Crystal, Symmetry, Functional, N(E) within ~0.2 eV of E_F [states/eV per atom]
TiHfCN, R-3m, DFT (PBEsol), 0.314